Compound & Space group & System & Functional & Result & expt. \\
\hline
CdHgTe2 & P3m1 & (11-20) surface, 9.1 Å film & LDA & electron affinity 4.21 eV & - \\
anatase titania & I41/amd & vanadium dopant on a titanium site, biaxial ε_∥ = +0.75% on (001), 25% V & r2SCAN & computed widest gap near the Fermi level 1.510 eV; computed gap between filled and empty levels 0.661 eV & undoped TiO2 (anatase, I41/amd): band gap = 3.2 eV \\